DFT results

1. IrPt2NiAl4 in Pmm2, Cd substituting for Al (next to 6 Al, 2 Ir and 6 Pt), 12.5% Cd: WC DOS within ~0.4 eV of EF 0.354 states/eV per atom
2. NiAs-type CrSb in P63/mmc, (11-20) surface, 6.0 Å film: DFT (r2SCAN) DOS within ~0.4 eV of EF 0.530 states/eV per atom, spin polarization ratio near the Fermi energy 20.16 %, largest local spin magnetic moment μ_spin 3.701 μ_B
3. LuThAl₆ in P6̄m2, no. 187, neutral C interstitial, cell size N_atoms = 24: r2SCAN+SOC DOS within ~0.4 eV of EF 0.385 states/eV per atom
4. rutile VO₂ in P4₂/mnm, no. 136, substitutional Zr impurity at the vanadium site, site fraction 1/8: DFT (PBE) DOS within ~0.4 eV of EF 0.458 states/eV per atom, spin polarization ratio near the Fermi energy 87.79 %, M_tot per cell 7 μ_B, largest local spin magnetic moment μ_spin 0.906 μ_B
5. PdSe₂ in Pa3̄, no. 205: rSCAN DOS within ~0.4 eV of EF 0.550 states/eV per atom
6. Si4C in I-4m2: GFN1-xTB (tight binding) DOS within ~0.4 eV of EF 0.141 states/eV per atom
7. YAl₂ in Fd3̄m, no. 227, neutral Y vacancy defect, cell size N_atoms = 24: DFT (PBEsol) DOS within ~0.4 eV of EF 0.465 states/eV per atom
8. Cd₄Mg₂S₃Se₃ in P3̄m1, no. 164, substitutional Br impurity at the S site (next to 6 Mg), site fraction 1/9: vdW-DF-C09 DOS within ~0.4 eV of EF 0.054 states/eV per atom
9. PdNi in C2/m, Ag substituting for Ni, 8.33% Ag: DFT (PBEsol) DOS within ~0.4 eV of EF 1.413 states/eV per atom, spin polarization ratio near the Fermi energy -59.10 %, M_tot per cell 11.76 μ_B, largest local spin magnetic moment μ_spin 0.836 μ_B
10. ZrSeTe in P3m1, no. 156, neutral H interstitial, cell size N_atoms = 27: r2SCAN+D3(BJ) DOS within ~0.4 eV of EF 0.152 states/eV per atom
11. ordered Ta₀.₂Nb₀.₈N in P6̄m2, no. 187, substitutional W impurity at the Ta site, site fraction 1/4: r2SCAN+SOC DOS within ~0.4 eV of EF 0.076 states/eV per atom
12. MoFeP in Pnma, no. 62: DFT (PBE) DOS within ~0.4 eV of EF 0.832 states/eV per atom
13. IrCo₂CuAl₄ in R3̄m, no. 166, substitutional Ag impurity at the Cu site, site fraction 1/4: DFT (r2SCAN) (remark: doubtful) DOS within ~0.4 eV of EF 0.458 states/eV per atom
14. LaRu2Si2 in I4/mmm, Ga substituting for Si, 1 in 10: DFT (PBEsol) DOS within ~0.4 eV of EF 0.514 states/eV per atom
15. NbWSe2Te2 in P-6m2, neutral Te-on-Se antisite, 24-atom cell: DFT (LDA) (remark: doubtful) DOS within ~0.4 eV of EF 0.502 states/eV per atom
16. Pt₃NiAl₄ in R3, no. 146, neutral H interstitial, cell size N_atoms = 32: DFT (r2SCAN) DOS within ~0.4 eV of EF 0.129 states/eV per atom
17. WVS₃Se in P3m1, no. 156, neutral Se vacancy defect, cell size N_atoms = 24: vdW-DF DOS within ~0.4 eV of EF 0.342 states/eV per atom, spin polarization ratio near the Fermi energy -31.13 %, M_tot per cell 3.298 μ_B, largest local spin magnetic moment μ_spin 0.875 μ_B
18. AgGa₂ in P4/mmm, no. 123, neutral Ga vacancy defect, cell size N_atoms = 24: DFT (LDA) DOS within ~0.4 eV of EF 0.356 states/eV per atom
19. EuGe2-type BaSi₂: DFT (r2SCAN) DOS within ~0.4 eV of EF 0.282 states/eV per atom
20. Si8CGe7 in Amm2, As substituting for Ge (site 2 of 4), 7.14% As: GFN1-xTB (tight binding) DOS within ~0.4 eV of EF 0.098 states/eV per atom
21. orthorhombic PtSi in Pnma, no. 62: DFT (PBE) DOS within ~0.4 eV of EF 0.252 states/eV per atom
22. Nb₃Mo₃C₅N in P31m, no. 157: DFT (PBEsol) DOS within ~0.4 eV of EF 0.506 states/eV per atom, modulus of rigidity (Hill average) 200.2 GPa, Young's modulus (Voigt–Reuss–Hill average) 488.9 GPa, C11 476.5 GPa, C12 113.5 GPa, C13 211.5 GPa
23. NbTiN₂ in P3m1, no. 156: DFT (r2SCAN) DOS within ~0.4 eV of EF 0.619 states/eV per atom
24. ordered Sn₀.₂₅Ge₀.₁₂₅Si₀.₆₂₅ in R3m, no. 160, substitutional Ga impurity at the Si site (next to 4 Sn), doped with 5% gallium: DFT (PBE) (remark: doubtful: the cell isn't fully relaxed) DOS within ~0.4 eV of EF 0.095 states/eV per atom